According to r²SCAN, SrPdAl6 (space group P4/mmm, no. 123) has a density of 3.70 g/cm³, an energy above competing phases of -4 meV/atom, a cohesive energy of 3.86 eV/atom and a states at Fermi level of 0.24 per eV per atom. At the r²SCAN level, LiZnGe (space group P-6m2, no. 187) shows a shear modulus of 39 GPa and a Young's modulus of 96 GPa. At the the study of a defect (r²SCAN+rVV10, against HSE06's band edges) level, arsenic on the selenium site in Cd2Zn2TeSe3 (space group C2, no. 5) shows a defect's formation energy in mid-gap, under the growth that favours it of 0.62 eV. According to PBEsol-1/2 on O 2p, smirnite (Bi2O2(TeO3)) (shells: O 2p) has an excess of the least direct gap over the band gap in PBEsol-1/2 on O 2p of 0.00 eV. According to HSE06, LiBiO2 (space group P4/nmm, no. 129) has a theoretical least direct gap of 1.42 eV and a theoretical band gap with spin-orbit coupling of 1.13 eV. According to r²SCAN, a neutral vacancy on the zinc sublattice in NdZn3As3 (space group Ama2, no. 40) (remark: 4f moments left out) has a change of the net moment by a vacancy of 0.00 μB. According to PBEsol, Ti4OsBi2 (space group I4/mcm, no. 140) has an energy of formation of -0.32 eV per atom. According to the study of a defect (r²SCAN+rVV10, against HSE06's band edges, with one trapped carrier's self-interaction removed), bismuth on the tellurium site in ordered ZnTe0.5Se0.5 (space group P-4m2, no. 115) has a defect's formation energy in mid-gap, under the growth that favours it of 1.18 eV.